First-principles data

With G0W0@ωB97X-D3(BJ)//ωB97X-D3(BJ), we obtain for gaseous PdH(acac) (name: (acetylacetonato)hydridopalladium) (remark: not checked against measurements) a binding energy of occupied level 13 (counted from the highest, with levels of like energy grouped) of 15.1 eV, a binding energy of occupied level 14 (counted from the highest, with levels of like energy grouped) of 16.2 eV, a binding energy of occupied level 15 (counted from the highest, with levels of like energy grouped) of 16.6 eV, a binding energy of occupied level 16 (counted from the highest, with levels of like energy grouped) of 17.7 eV, a binding energy of occupied level 17 (counted from the highest, with levels of like energy grouped) of 19.3 eV and a binding energy of occupied level 18 (counted from the highest, with levels of like energy grouped) of 22.6 eV.
With binary-encounter-Bethe (BEB) theory on G0W0 levels//ωB97X-D3(BJ), we obtain for gaseous RuCpEt(CO)2 (name: dicarbonyl(cyclopentadienyl)(ethyl)ruthenium) (remark: not checked against measurements) a peak total electron-impact ionization cross section of 30.5 Å² and an electron energy at the peak of the ionization cross section of 76 eV.
Calculations on interstitial H in θ-Al2O3 (C2/m) (net spin 1 μB at charge 0 and 0 μB at charge -1) with DFT-r2SCAN (remark: one charge is never the lowest (negative U); this method missed its lab check) yield a transition level above valence band (0/-1) of 2.51 eV and a transition level below conduction band (0/-1) of 3.06 eV.
Calculations on the band of the bend of OH bonded to Ga and Hf (the higher in wavenumber of 2 such; one mode per cell) at the reacting site after the step O-H* + HfCl4 → O-HfCl3* + HCl on amorphous InGaZnO4 with a surface OH density of 6.9 nm⁻² (1.2 nm² per periodic cell) with rev-vdW-DF2 (remark: not checked against measurements; one small patch, and a learned potential made the glass; the product may have lower forms) yield an infrared intensity (per cell, field normal to the surface) of 62 km/mol.
Calculations on the gas-phase proton-transfer reaction SiCl(CH3)3 + CH3SH → SiCl(CH3)2(SCH3) + CH4 with ωB97X-D3(BJ) yield a Si-C distance (reacting bond in the first reactant) of 1.86 Å, a Si-C Mayer bond order (reacting bond in the first reactant) of 1.15, a Hirshfeld charge on the Si in the first reactant of 0.39 e, a H-S distance (reacting bond in the second reactant) of 1.34 Å and a H-S Mayer bond order (reacting bond in the second reactant) of 0.98.
Calculations on the NH3-aided B-O hydrolysis step in the aqueous etching of borosilicate glass (cluster model B(OH)F-OSi(OH)3) (1 M etchant, 3 more waters treated explicitly, associative channel) with B3LYP-D4/C-PCM (remark: this method missed its lab check) yield a Gibbs energy rise at 25 °C (between the two points that set ωB97M-V's barrier) of 55.1 kJ/mol.
With ωB97X-D3(BJ), we obtain for the gas-phase protolysis HfCl3F + HCl → HfCl4 + HF a Hf-F distance (reacting bond in the first reactant) of 1.89 Å, a Hf-F Mayer bond order (reacting bond in the first reactant) of 1.05, a Hirshfeld charge on the Hf in the first reactant of 0.76 e, a H-Cl distance (reacting bond in the second reactant) of 1.28 Å and a H-Cl Mayer bond order (reacting bond in the second reactant) of 0.99.
With r2SCAN+rVV10, we obtain for polar orthorhombic (Pca21) ZrO2 with Sc on 6.25% of the cation sites and Cl on 3.12% of the anion sites (stress-free, one Zr30Sc2O62Cl2 SQS, homogeneous ferroelectric reversal, oxygen shifting across the cation planes via the Pbcm phase) a volume per cation site (at the transition state) of 33.71 Å³ and a calculated band gap (at the transition state) of 4.32 eV.
Calculations on the reaction Si(CH3)(N(CH3)2)* → SiN(CH3)2* + CH3* on W(110) with harmonic transition-state theory on rev-vdW-DF2 (remark: this method missed its lab check on barriers) yield a log10 of the forward rate constant in s⁻¹ (200 °C) of 2.2, a log10 of the forward rate constant in s⁻¹ (300 °C) of 4.0, a log10 of the forward rate constant in s⁻¹ (400 °C) of 5.2 and a log10 of the backward rate constant in s⁻¹ (300 °C, per site at unit coverages) of 0.9.
With rev-vdW-DF2 with HSE06 band edges, we obtain for a nitrogen atom occupying a tellurium lattice site (N(Te)) in BiSbTe3 (P2/m, monoclinic) (ordered alloy, 2n site, 1 Sb + 2 Bi nearest neighbours at a mean 3.04 Å, elemental reservoirs) (remark: an unsure finite-size correction; not checked against measurements) a formation energy with Fermi level in mid gap of 2.19 eV and a most stable charge with Fermi level in mid gap of -1 e.
Calculations on a surface Al atom (bonded to 3 N, and to Cl of the adsorbate; 1.5 Å below the adsorbate-free surface's top heavy atom) beside reacted SiH2Cl2 (split into ClFH2Si (with F from the slab, with no bond to the surface) and Cl (on Al)) on AlN(10-10), with one F on each top Al and one H on each top N (coverage 1.08 per nm²) with PBEsol ΔSCF on r2SCAN+rVV10 geometries (remark: its lab check passed, but had no case like this; its calibration, in a metal, may not carry over; other products may be lower) yield a core-level Al 2p3/2 binding energy (from the vacuum level of the adsorbate-free surface, calibrated to one measured line) of 80.14 eV.
Calculations on (CH3)2NNH2(ads) → N(CH3)2(ads) + NH2(ads) on Ru(0001) at a p-cymene precoverage of 0.6 nm⁻² (1.59 nm² cell, cymene: p-cymene) with harmonic transition-state theory on r2SCAN+rVV10//rev-vdW-DF2 (remark: the same calculation in rev-vdW-DF2 missed its lab check on clean surfaces' barriers; any barrier to entering the layer is left out; may be too fast, as any rise to the separated fragments isn't counted) yield a log10 of the reaction probability per collision from the gas (300 °C, if the layer doesn't block it) of 0.0.
Calculations on an In atom (bonded to 6 O; to 5 O without the defect; 2.56 Å from the defect) at interstitial H (charge -1; as a hydroxyl; nearest metals Zn at 2.6 Å, Zn at 2.6 Å, In at 2.6 Å, In at 2.6 Å and Ga at 2.7 Å) in amorphous In-Ga-Zn oxide (In:Ga:Zn = 5:1:3) with HSE06 on r2SCAN geometries (remark: such values missed their lab check, which had only other elements; a learned potential made the glass; metals trap two of the electrons, and in HSE06 such forms are almost never as stable as charge +1; includes a lasting rearrangement of the glass) yield a quadrupole coupling C_Q of ¹¹⁵In of -112 MHz.
Calculations on In2S2Se quintuple layer of α-In2Se3 type (S-In-Se-In-S from the top) (in a form with sixfold metals and the middle anion centred (AbCaB), on its own relaxed lattice) with DFT-PBEsol (remark: not checked against measurements) yield an energy relative to the polar form of -85.31 meV per 5-atom cell.
With ωB97M-V//ωB97X-D3(BJ), we obtain for the electron-impact fragmentation of Mn(SiH3)(CO)4 gas into the positive ion Mn(CO)4⁺ and the negative ion SiH3⁻ (remark: not checked against measurements; far from the other functionals; a ground state's spin is unsure) a thermochemical threshold energy at 0 K of 7.68 eV.
With HISS, we obtain for a bismuth atom occupying an yttrium lattice site (Bi(Y)) in C-type yttria (6-fold O-coordinated Y site, mean distance 2.28 Å, total magnetic moment 1 μB for q = -1 and 0 μB for q = -2, metastable configuration for q = -1) (remark: one charge is never the lowest (negative U); such values missed their lab check) a relaxation energy (charge -1, from the geometry of charge -2) of 1.17 eV, a Huang Rhys factor (charge -1, from the geometry of charge -2) of 46, an effective phonon energy (charge -1, along the -1/-2 configuration coordinate) of 21 meV, a relaxation energy (charge -2, from the geometry of charge -1) of 1.27 eV, a Huang Rhys factor (charge -2, from the geometry of charge -1) of 49 and an effective phonon energy (charge -2, along the -1/-2 configuration coordinate) of 22 meV.